Calculated properties

Calculations on Ag2B4O7 in P-1 with r2SCAN shifted to the HSE06 gap yield a RI (λ = 589 nm, close to the ac-plane normal) of 1.75, a refractive index for 589 nm light polarised at an angle of 28° to the a-axis of 1.77 and a principal refractive index at 589 nm (axis inclined 12° to c) of 1.78.
Calculations on orthorhombic ZrTeS4 in Pmn21, #31 with r2SCAN+rVV10 shifted to the HSE06 gap yield an index of refraction along a at a wavelength of 589 nm of 5.26, a real part of the refractive index for E ∥ b at 589 nm of 5.19 and a refractive index n in the crystallographic c direction at λ = 589 nm of 3.22.
With r2SCAN shifted to the HSE06 gap, we obtain for CaY2PdO6 in P21/c a n(589 nm, E ⊥ ab) of 2.24, an index of refraction along a at a wavelength of 589 nm of 2.25 and a real part of the refractive index for E ∥ b at 589 nm of 2.28.
With r2SCAN shifted to the HSE06 gap, we obtain for Ca2BiIrO6 in R-3 a n(E ⊥ c) at 589 nm of 2.13 and a refractive index n in the crystallographic c direction at λ = 589 nm of 2.10.
Calculations on rhombohedral Ra2NCl in R-3m, #166 with r2SCAN+rVV10 shifted to the HSE06 gap yield a n(E ⊥ c) at 589 nm of 2.39 and a refractive index n in the crystallographic c direction at λ = 589 nm of 2.34.
With r2SCAN shifted to the HSE06 gap, we obtain for magnesium titanium trioxide perovskite in Pnma, #62 an index of refraction along a at a wavelength of 589 nm of 2.33, a real part of the refractive index for E ∥ b at 589 nm of 2.29 and a refractive index n in the crystallographic c direction at λ = 589 nm of 2.30. Experiment gives MgTiO3 (geikielite, R-3) a refractive index of 2.31 (at 589 nm, in the basal plane) and a refractive index of 1.95 (single crystal, along c, natural mineral).
Calculations on monoclinic K3Pr(PO4)2 in P21/m, #11 with r2SCAN shifted to the HSE06 gap yield a refractive index for 589 nm light polarised at an angle of 23° to the a-axis of 1.66, a real part of the refractive index for E ∥ b at 589 nm of 1.66 and a principal refractive index at 589 nm (axis inclined 23° to c) of 1.67.
Calculations on triclinic C7H13Cl2N3OPt in P-1, #2 with r2SCAN+rVV10 shifted to the HSE06 gap yield a refractive index for 589 nm light polarised at an angle of 10° to the a-axis of 1.67, an index of refraction at 36° to the b-axis for a wavelength of 589 nm of 1.86 and a principal refractive index at 589 nm (axis inclined 17° to c) of 1.99.
With r2SCAN shifted to the HSE06 gap, we obtain for ZnInCrS4 in Imma an index of refraction along a at a wavelength of 589 nm of 2.82, a real part of the refractive index for E ∥ b at 589 nm of 2.79 and a refractive index n in the crystallographic c direction at λ = 589 nm of 2.81.
Calculations on monoclinic RbCoTiSe3 in P21/m, #11 with r2SCAN shifted to the HSE06 gap yield a refractive index for 589 nm light polarised at an angle of 4° to the a-axis of 2.73, a refractive index (589 nm, nearly ⊥ ab plane) of 3.35 and a real part of the refractive index for E ∥ b at 589 nm of 3.22.
Calculations on monoclinic Cu3Sb(PO4)4 in Pm, #6 with r2SCAN shifted to the HSE06 gap yield a refractive index for 589 nm light polarised at an angle of 39° to the a-axis of 1.63, an index of refraction at 40° to the b-axis for a wavelength of 589 nm of 2.08 and a principal refractive index at 589 nm (axis inclined 4° to c) of 2.20.
With r2SCAN shifted to the HSE06 gap, we obtain for HfZr2Ni4Bi2Sb2 in I-42m a n(E ⊥ c) at 589 nm of 5.20 and a refractive index n in the crystallographic c direction at λ = 589 nm of 5.41.
Calculations on triclinic Mn5Nb(PO4)6 in P1, #1 with r2SCAN+U shifted to the HSE06 gap yield a principal refractive index at 589 nm (axis inclined 49° to c) of 1.80, a refractive index at 589 nm in another direction 49° from the c axis of 1.86 and a refractive index for 589 nm light polarised at an angle of 28° to the a-axis of 1.90.
Calculations on monoclinic Na3Tb2DyS6 in C2/m, #12 with r2SCAN shifted to the HSE06 gap yield a n(589 nm, E ⊥ ab) of 2.23, an index of refraction along a at a wavelength of 589 nm of 2.37 and a real part of the refractive index for E ∥ b at 589 nm of 2.37.
Calculations on Hg3Tl2S2 in Cmmm with r2SCAN+rVV10 shifted to the HSE06 gap yield an index of refraction along a at a wavelength of 589 nm of 4.25, a real part of the refractive index for E ∥ b at 589 nm of 5.10 and a refractive index n in the crystallographic c direction at λ = 589 nm of 3.70.
Calculations on monoclinic RbCoVCl6 in C2, #5 with r2SCAN+U+rVV10 shifted to the HSE06 gap yield a principal refractive index at 589 nm (axis inclined 21° to c) of 1.74, a refractive index for 589 nm light polarised at an angle of 22° to the a-axis of 1.77 and a real part of the refractive index for E ∥ b at 589 nm of 1.78.
Calculations on trigonal KCoRhF6 in P312, #149 with r2SCAN+U shifted to the HSE06 gap yield a n(E ⊥ c) at 589 nm of 1.55 and a refractive index n in the crystallographic c direction at λ = 589 nm of 1.50.
With r2SCAN shifted to the HSE06 gap, we obtain for ν-neodymium borate a refractive index for 589 nm light polarised at an angle of 63° to the a-axis of 1.77, an index of refraction at 32° to the b-axis for a wavelength of 589 nm of 1.85 and a refractive index for 589 nm light polarised at an angle of 29° to the a-axis of 1.88.
Calculations on C14H13CuN5O2 in P-1 with r2SCAN+rVV10 shifted to the HSE06 gap yield a RI at 589 nm (almost normal to the bc plane) of 1.64, a principal refractive index at 589 nm (axis inclined 4° to c) of 2.03 and an index of refraction at 3° to the b-axis for a wavelength of 589 nm of 2.08.
With r2SCAN+rVV10 shifted to the HSE06 gap, we obtain for monoclinic Hg4CdAs2I4 in P21, #4 a refractive index for 589 nm light polarised at an angle of 17° to the a-axis of 2.91, a real part of the refractive index for E ∥ b at 589 nm of 2.95 and a principal refractive index at 589 nm (axis inclined 42° to c) of 3.02.
Calculations on triclinic Ba3(PSe4)(PO4) in P-1, #2 with r2SCAN shifted to the HSE06 gap yield a refractive index along a* (λ = 589 nm) of 2.17, a refractive index n in the crystallographic c direction at λ = 589 nm of 2.25 and a RI (λ = 589 nm, close to the ac-plane normal) of 2.30.
Calculations on rhombohedral AuRhSe2 in R-3m, #166 with r2SCAN shifted to the HSE06 gap yield a n(E ⊥ c) at 589 nm of 4.29 and a refractive index n in the crystallographic c direction at λ = 589 nm of 4.91.
Calculations on triclinic ZnMn2GaO6 in P1, #1 with r2SCAN+U shifted to the HSE06 gap yield a refractive index for 589 nm light polarised at an angle of 21° to the a-axis of 2.55, a principal refractive index at 589 nm (axis inclined 11° to c) of 2.77 and an index of refraction at 27° to the b-axis for a wavelength of 589 nm of 3.01.
With r2SCAN shifted to the HSE06 gap, we obtain for monoclinic KAgAlF6 in C2, #5 a principal refractive index at 589 nm (axis inclined 30° to c) of 1.40, a refractive index for 589 nm light polarised at an angle of 31° to the a-axis of 1.51 and a real part of the refractive index for E ∥ b at 589 nm of 1.61.